First-principles data

Calculations on HF/TFA (265 °C, 15000 Pa) with B3LYP-D3(BJ) saddle energies with OrbMol vibrations in Eyring rates (remark: the pressure is the additive's, beside 1,000 Pa of HF) yield a helper's share of the nitride's rate of 0.97, a log10 of the nitride's etch rate in nm/min of -1.23 and a log10 of the selectivity for nitride of 4.15.